Calculated properties

the reaction NbH3Cp2* → NbH3(Cp)* + (Cp)* on Si-terminated NbSi2(10-12) was studied in rev-vdW-DF2, where its Nb-C distance in the transition state (breaking bond) equals 2.73 Å, its magnitude of the transition state's imaginary frequency (rigid slab) equals 38 cm-1, its net Bader charge on the adsorbate in the transition state equals -1.30 e and its zero-point correction to the forward barrier equals -0.08 eV.